Calculated properties

formula  symmetry  method  remark  bulk over shear modulus  longitudinal sound speed [km/s]  transverse sound speed [km/s]  mean sound speed [km/s]  Debye temperature [K]  minimum lattice thermal conductivity [W/(m K)]
SnZrRh$_{2}$  I4/mmm, tetragonal  r2SCAN  metallic, and in good metals electrons carry most of the heat  2.79  5.22  2.57  2.89  335  0.88